Calculated properties

| formula | space group | case | functional | remark | result |
|---|---|---|---|---|---|
| HfZrO4 | Pc | W on Hf's site next to interstitial H, polar orthorhombic phase, Hf and Zr in alternate (001) planes, charge -2, spin 1/2, about C1 symmetry, nucleus: Zr with 7 O at 2.03 to 2.35 Å, 3.76 Å from the atom with the most spin | DD-PBE0 on HSE06 geometries | hardly checked against measurements for such a metal; the isotropic part lacks core polarization | Zr-91 spin-dipolar hyperfine constant A_dip (A∥ = A_iso + 2A_dip) -0.70 MHz |
| Ir | Fm-3m | Si-O pair (Si on Ir's site and O off-centre on a vacant Ir site), 108-site supercell | r2SCAN meta-GGA | not checked against measurements; may include binding to the vacancy beside O; the interaction reaches far, so further shells and periodic images may matter; only an order of magnitude, with no vibrational entropy | equilibrium log₁₀[c_pair/(c1 c2)] in dilute solution at 100 °C (c1 and c2 for unpaired atoms, all concentrations per host atom) 18.6; equilibrium log₁₀[c_pair/(c1 c2)] in dilute solution at 400 °C (c1 and c2 for unpaired atoms, all concentrations per host atom) 10.5 |
| amorphous In-Ga-Zn oxide (In:Ga:Zn = 2:1:3) | - | Ga atom (bonded to 4 O; 3.80 Å from the defect) at an O vacancy holding one H (charge -1; as H on metal; the missing O was bonded to 1 In and 2 Zn; nearest metals Zn at 1.2 Å, In at 1.8 Å, Zn at 2.0 Å, Zn at 3.2 Å and Zn at 3.3 Å) | r2SCAN meta-GGA | not checked against measurements; a learned potential made the glass; it may ionize in a larger cell; metals trap two of the electrons, and in HSE06 such forms are almost never as stable as charge +1; without the cell's charged background, about 0.2 eV higher per unit of positive charge; with the core hole its sign may differ | initial-state Ga 1s core-level binding energy shift relative to the Ga average in the defect-free film 0.11 eV; initial-state ΔBE(Ga 1s) vs. the same atom without the defect 0.11 eV |
| (-111) facet of monoclinic HfO2 hydroxylated to 2.3 terminal and 2.3 bridging OH sites per nm² | - | band of the antisymmetric Si-Cl stretch of Cl bonded to Hf and Si (mixed with the antisymmetric Hf-O stretch of O bonded to three Hf and Si; antisymmetric Hf-O stretch of OH bonded to two Hf; one mode per cell) at the reacting site after the step O-H* + SiCl4 → O-SiCl3* + HCl, in-plane cell area of 1.3 nm² | rev-vdW-DF2 | such values missed their lab check in r2SCAN+rVV10; the product may have lower forms; less sure, as it couples to atoms that were held | harmonic frequency 423 cm^-1 |
| monoclinic ZrO2 | P21/c | Y on Zr's site next to Y on Zr's site, charge -1, spin 1/2, about C1 symmetry, nucleus: Y with 7 O at 2.18 to 2.34 Å, part of the defect, 2.34 Å from the atom with the most spin | r2SCAN on HSE06 geometries | this charge is never the stable one; the isotropic part lacks core polarization | ⁸⁹Y isotropic hyperfine coupling constant 4.32 MHz; ⁸⁹Y dipolar hyperfine coupling constant T (A∥ = A_iso + 2T) 0.15 MHz |
| thermal ALD of NiSi on Ni/Si-terminated NiSi(010) (axes b < a < c) from Ni(iPr-amd)2, then SiH2Cl2 | - | doses: 10 Pa for 2 s then 100 Pa for 10 s, with 5 s purges, iPr-amd: N,N'-diisopropylacetamidinate | a mean-field microkinetic model on rev-vdW-DF2 (worse than guessing on published processes) | this model missed its lab check; growth from the precursor alone may be false; the precursor already loosens a ligand as it lands; the model has no sink for the precursor's carbon, so any that stays limits growth; some by-products' volatility is assumed; saturation is unsure, as dense layers rebuild the surface; self-limited growth, off the film's composition, with solid Si3N4 favoured | net per-cycle Ni growth at 400 °C 0.22 atoms/nm²; net per-cycle Si growth at 400 °C 0.44 atoms/nm² |
| InGaZnO4 (amorphous, surface OH: 6.9 nm⁻²) | - | band of the Ga-O stretch of O bonded to Ga and Si (mixed with the Si-O stretch of O bonded to Ga and Si; 2 modes per cell) at the reacting site after the step O-H* + O-SiH2(NEt2)* → (O)2SiH2* + HNEt2 (earlier: SiH2(NEt2)2 binds at O-H and loses NEt2 as HNEt2), in-plane cell area of 1.2 nm² | DFT (PBEsol) | one small patch, and a learned potential made the glass; the product may have lower forms | mean length of the bonds involved in the stretch 1.801 angstrom |
| reaction HCl* → Cl* + H* on Ni-terminated δ-Ni2Si(100) (axes b < a < c) precovered with 5.7 Cl per nm² | - | in-plane cell area 1.05 nm² | harmonic transition-state theory on RPBE//rev-vdW-DF2 | any barrier to entering the layer is left out | base-10 logarithm of the reaction probability per incident gas molecule at 300 °C, if not blocked by the layer -2.6 |
| amorphous In-Ga-Zn oxide (In:Ga:Zn = 1:2:1) | - | Ga atom (bonded to 5 O at 1.82 to 2.01 Å), defect-free, quenched sample 8 | r2SCAN with semicore states | such values missed their lab check; a learned potential made the glass | NQCC C_Q for Ga-71 -20.5 MHz |
| gaseous Ni(OH)(hfac) | - | name: (hexafluoroacetylacetonato)(hydroxo)nickel | G0W0@ωB97X-D3(BJ)//ωB97X-D3(BJ) | not checked against measurements | binding energy of occupied level 7, counted from the highest, with levels of like energy grouped 11.5 eV; binding energy of occupied level 8, counted from the highest, with levels of like energy grouped 11.5 eV; binding energy of occupied level 9, counted from the highest, with levels of like energy grouped 11.9 eV; binding energy of occupied level 10, counted from the highest, with levels of like energy grouped 12.3 eV; binding energy of occupied level 11, counted from the highest, with levels of like energy grouped 12.4 eV; binding energy of occupied level 12, counted from the highest, with levels of like energy grouped 12.9 eV |
| vacancy-compensated, anion-doped Pca2₁ ZrO2 with N on 3.12% of anion sites and 1.56% of O sites empty | - | (111) film, +2% biaxial strain, Zr32O61N2 supercell, uniform polarization reversal via the tetragonal phase | r2SCAN+rVV10 | the tetragonal structure is distorted | volume per cation at the transition state 34.51 Å^3; computed band gap (at the transition state) 3.82 eV |
| polar orthorhombic (Pca21) Hf0.5Zr0.5O2 with Mg on 6.25% of the cation sites and W on 6.25% of the cation sites | - | stress-free, one SQS (Hf14Zr14Mg2W2O64), homogeneous switching, polar layers become spacers and spacers become polar | DFT-LDA | not checked against measurements; the band's highest image may be no saddle; another path to the same state is lower | switching barrier Eb 113.5 meV per formula unit |